Simulation summary

With B3LYP-D4/C-PCM, we obtain for the aqueous cleavage of the Si-N bond of Si(NH2)2(OH)-NH2 (a cluster model of silicon nitride) by HF with H3O⁺ (3 further explicit waters, etchant at 1 mol/L, its parts already together, associative path) (remark: this method missed its lab check; another path, with a much lower barrier, may be taken instead; ωB97M-V's Si-N barriers are far below those from measured etch rates) a G(top) − G(bottom) at 25 °C for the two points that set the ωB97M-V barrier of 37.1 kJ/mol. With r2SCAN+rVV10, we obtain for Ru5/Co(0001) (lowest-energy isomer identified, without surface reaction) (remark: this method missed its lab check) a binding energy per atom relative to isolated adatoms (positive = bound) of 0.42 eV, an energy required to detach a single atom from the cluster onto the bare surface as an isolated adatom of 0.57 eV, a formation energy per atom relative to the bulk metal of 1.32 eV, an Eb = (E_slab + n E_atom − E_cluster/slab)/n of 5.35 eV and a fragmentation energy into adsorbed clusters of 3 and 2 atoms of 1.03 eV. With r2SCAN ΔSCF on r2SCAN+rVV10 geometries, we obtain for a C atom (bonded to 3 H and Al; one of 2 alike) of intact adsorbed AlMe2(OiPr) on α-cristobalite SiO2(101) with 2.4 OSiMe3 and 2.4 OH per nm² (coverage 0.61 per nm²) (remark: not checked against measurements; one of several forms of this termination) a ΔBE(C 1s) vs. C bonded to 3 H and Al in AlMe2(OiPr)(g) of -2.13 eV, an initial-state part of the C 1s shift (relative to C bonded to 3 H and Al in gaseous AlMe2(OiPr)) of -1.02 eV and a final-state (screening) part of the C 1s shift (relative to C bonded to 3 H and Al in gaseous AlMe2(OiPr)) of -1.11 eV. With LAK with a full core hole on r2SCAN geometries, we obtain for an O atom (of a hydroxyl; neighbours Zn at 2.05 Å (which has 4 O), Zn at 2.09 Å (5 O), In at 2.28 Å (6 O); H at 0.971 Å; 0.97 Å from the defect) at interstitial H (charge +1; as a hydroxyl; nearest metals Zn at 2.3 Å, Zn at 2.3 Å, Zn at 2.5 Å, In at 2.6 Å and Ga at 2.9 Å) in glassy InGaZnO4 (remark: such values missed their lab check; a learned potential made the glass) an O K-edge onset energy relative to that of the same atom in the defect-free cell of 2.21 eV and an O K-edge XAS centroid shift vs. the same atom in the defect-free structure of 0.91 eV.